With r2SCAN ΔSCF on r2SCAN+rVV10 geometries, we obtain for a surface Al atom (bonded to 3 N, and to N of the adsorbate; level with the adsorbate-free surface's top heavy atom; one of 2 alike) beside reacted HfCp(NMe2)3 (split into C9H17HfN2 (on Al and N) and C2H6N (on Al)) on clean AlN(10-10) surface (θ = 0.59 nm⁻²) (remark: its lab check passed, but had no case like this; other products may be lower) a ΔE_B(Al 2p3/2) relative to the substrate line of 0.63 eV, an Al 2p3/2 CLS in the initial-state approximation, relative to the substrate peak of 0.60 eV and a relaxation contribution to the Al 2p3/2 chemical shift with respect to the substrate peak of 0.03 eV.
Calculations on the reaction Pt(acac)2(g) + 3/4 (CH3)3CNH2(g) → Pt(s) + 7/4 Hacac(g) + 3/4 CH3C(CH2)NH2(g) + 3/4 C2H4(g) + 1/2 CO(g) (Hacac: acetylacetone (enol), acac: acetylacetonate) with rev-vdW-DF2 (remark: this method missed its lab check, putting depositions too far uphill) yield an electronic energy of reaction of 0.64 eV, a reaction Gibbs energy at 200 °C with all gaseous species at partial pressures of 1 bar of -1.25 eV, a reaction Gibbs energy at 300 °C with all gaseous species at partial pressures of 1 bar of -1.60 eV and a reaction Gibbs energy at 400 °C with all gaseous species at partial pressures of 1 bar of -1.95 eV.
Calculations on La in place of Hf paired with a vacancy of O at the 180° domain wall on (100) in polar orthorhombic (Pca21) HfO2 (with the tetragonal pattern reversed and the polar layers in register, charge +1, defect at (0, 0, 0) and (-0.25, -0.25, 0.25) of the non-polar parent's cell, 3-fold O site, one defect per 51 Å² of wall, wall moving with oxygen crossing the cation plane) with r2SCAN on r2SCAN+rVV10 geometries (remark: not checked against measurements; the wall slides freely from some places; a well on the path isn't counted; uncorrected for its images' field, which can attract the wall) yield a ΔE_barrier for the DW to pass the defect, overall, easier direction of 1.210 eV and a ΔE_barrier for the DW to pass the defect, overall, harder direction of 1.335 eV.
With rev-vdW-DF2, we obtain for hydrogen in-diffusion at Rh(100) (initial state: most stable subsurface site down to 2.15 Å, final state: most stable site 2.15–4.3 Å deep, moving atom: the most weakly adsorbed of 9 H per cell (15.5 nm⁻²), others remain adsorbed) (remark: not checked against measurements) an overall activation barrier E_a (not ZPE-corrected) of 0.38 eV, a change in the energy barrier on including zero-point energy of 0.08 eV and an attempt frequency at 300 °C of 6e+12 s⁻¹.
Calculations on a Ta dopant on an Al site in rhombohedral lanthanum aluminum oxide [R-3c] with r²SCAN (remark: this charge state isn't settled) yield a d_min(Ta–O), q = +1 of 1.99 Å and an off-centre displacement of the Ta atom at charge +1 of 0.00 Å.
With optB88-vdW//rev-vdW-DF2, we obtain for SiH2I2 adsorbed on Si-terminated MnP-type RhSi(011) (axes b < a < c) precovered with 4.4 CH2CHCH2 per nm² (surface cell area 1.58 nm²) (remark: the same calculation in rev-vdW-DF2 missed its lab check on clean surfaces; an adsorbed state may be short-lived; it may split as it lands; it binds differently on the clean surface) an adsorption energy difference from the bare surface (positive if weaker) of 0.19 eV.
With r²SCAN, we obtain for an added C atom in cobalt disilicide (CoSi2) [Fm-3m] (occupying a Co site after displacing its Co atom) (remark: another form may be the real one; probably only metastable against splitting into two defects) a distance of the C defect from the nearest ideal Co lattice position of 0.62 Å.
Calculations on the reaction Co(CO)3(NO) → Co(CO)2(NO)* + CO (neutral ligand's displacement) on hydroxylated HfO2 (monoclinic) (-111), 2.3 terminal + 2.3 bridging OH/nm^2 (1.31 nm² surface cell) with transition-state theory on r2SCAN+rVV10 (remark: not checked against measurements; a higher saddle may lie on the way; the products lie above the transition state) yield a log10 r (r in s⁻¹ per free site), from the gas phase at 1 Torr and 100 °C of -2.2, a log10 r (r in s⁻¹ per free site), from the gas phase at 1 Torr and 200 °C of -1.6, a log10 r (r in s⁻¹ per free site), from the gas phase at 1 Torr and 300 °C of -1.2 and a log10 r (r in s⁻¹ per free site), from the gas phase at 1 Torr and 400 °C of -0.9.
Calculations on the etch step (*C)3Si• + CH3Cl(g) → (*C)3SiCl + CH3(g) (the dangling bond taking Cl from CH3Cl) on 4H-SiC(0001), with one H on each top Si atom (0.98 nm² cell) with transition-state theory on HSE06-D3(BJ)//r2SCAN+rVV10 with a ωB97M-V cluster correction (remark: r2SCAN+rVV10 missed its lab check on barriers; on the hexagonally stacked one of this polytype's two terraces; semilocal DFT tends to lower or remove radicals' barriers) yield a log₁₀ of the barrier-crossing rate (s⁻¹ per free site) from the gas phase at 25 °C and 1 Torr of 2.5, a log₁₀ of the barrier-crossing rate (s⁻¹ per free site) from the gas phase at 250 °C and 1 Torr of 2.9, a log₁₀ of the barrier-crossing rate (s⁻¹ per free site) from the gas phase at 600 °C and 1 Torr of 3.3, a log₁₀[k(25 °C)/s⁻¹] for reaction from the adsorbed complex of 8.5 and a log₁₀[k(250 °C)/s⁻¹] for reaction from the adsorbed complex of 9.9.
With r²SCAN, we obtain for an O atom (neighbours In at 2.11 Å (which has 5 O), In at 2.12 Å (6 O), In at 2.29 Å (5 O), In at 2.57 Å (6 O); 2.57 Å from the defect) at an O vacancy (charge 0; the missing O was bonded to 3 In; nearest metals In at 1.6 Å, In at 1.9 Å, In at 2.3 Å, In at 3.3 Å and In at 3.5 Å) in amorphous In-Ga oxide (In:Ga = 2:1) (remark: not checked against measurements; a learned potential made the glass; with the core hole its sign may differ) an initial-state contribution to the O 1s binding energy shift from the average over O atoms in the defect-free film of 0.43 eV and a ΔE_B(O 1s, initial state) with respect to the same site in the defect-free cell of 0.37 eV.
Calculations on Na at an interstitial site in orthorhombic antimony(III) selenide with DD-RSH-CAM (remark: this charge state isn't settled) yield a d_min(Na–Se), q = -1 of 2.73 Å.
Calculations on a Ga atom (bonded to 4 O; 2.41 Å from the defect) at interstitial H (charge +1; as a hydroxyl; nearest metals Ga at 2.3 Å, Ga at 2.4 Å, Ga at 2.7 Å, Ga at 2.8 Å and In at 2.9 Å) in amorphous In-Ga oxide (In:Ga = 1:1) with LAK on r2SCAN geometries (remark: such values missed their lab check; a learned potential made the glass) yield a ⁷¹Ga quadrupole coupling C_Q (eQV_zz/h) of -14.4 MHz.